According to r2SCAN+U, Mn2HF3 in P-3m1 has a shear elastic modulus of 30 GPa and a tensile modulus of 77 GPa. According to DFT-PBEsol, MgZnO2 in P3m1 has a shear elastic modulus of 43 GPa and a tensile modulus of 116 GPa. According to DFT-r2SCAN, Re3Ni in Pm-3m has a shear elastic modulus of 164 GPa and a tensile modulus of 427 GPa. According to DFT-r2SCAN, AcN in No. 225 has a shear elastic modulus of 63 GPa and a tensile modulus of 159 GPa.